[LDA] Ag2NiPbO4 (silver nickel lead oxide) in P2/m (remark: not the ground state): magnetization M = 0.24 μB/atom
[TASK] Ag2Te in Cmcm: hole eff. mass (directional harmonic avg.) = 0.346 m0 [observed: Ag2Te (β, Fm-3m): hole mass = 1.5 m_e]
[AM05] Pt2Pd3Si4 in P3m1: mean density of states in a window of roughly ±0.2 eV centred on E_F = 0.411 states/eV per atom
[LDA] ZrPt6Al in P4/mmm: mean density of states in a window of roughly ±0.2 eV centred on E_F = 0.513 states/eV per atom
[r2SCAN+rVV10] TiPtS2Se2 in P-3m1: lattice parameter a = 3.573 Å, unit-cell parameter c = 11.31 Å, density ρ = 6.178 g cm⁻³, mean distance to the closest neighbouring atom = 2.473 Å, shortest Pt–neighbor distance in the first coordination shell = 2.485 Å, maximum first-shell bond length around platinum = 2.485 Å
[r2SCAN] Au2CuSn intermetallic in Fm-3m, at 4 GPa: lowest zone-centre optic mode frequency (negative when imaginary) = 83.70 cm^-1
[LDA (VWN)] NbSnAs in P4/nmm, on the lattice of NbGeAs: mean density of states in a window of roughly ±0.2 eV centred on E_F = 0.303 states/eV per atom
[GW (G0W0@PBE)] TiS in P-6m2: mean density of states in a window of roughly ±0.2 eV centred on E_F = 0.136 states/eV per atom